Computed values

DD-RSH-CAM predicts that interstitial Mg in monoclinic HfO2 in P21/c (remark: the carriers may be the host's own; a lower state may be missing; a charge may not be stable; this method missed its lab check) has a transition level above valence band (+2/+1) of 5.93 eV, a transition level below conduction band (+2/+1) of 0.86 eV, a transition level above valence band (+1/0) of 5.93 eV and a transition level below conduction band (+1/0) of 0.86 eV.